DFT results

gas-phase TS for protolytic formation of SiI4 from SiI3CH3 and HI with release of CH4, S = 0 pathway
functional: ωB97X-D3(BJ)
forming H–C bond length: 1.25 Å
Mayer's bond order for the nascent hydrogen-carbon bond: 0.47

reactant complex of the gas-phase protolysis WH2Cp2 + HBr → WH2CpBr + CpH, spin-zero state
functional: ωB97X-D3(BJ)
H–C distance (bond formed in the reaction): 2.71 Å
MBO of the H–C bond that forms in the reaction: 0.00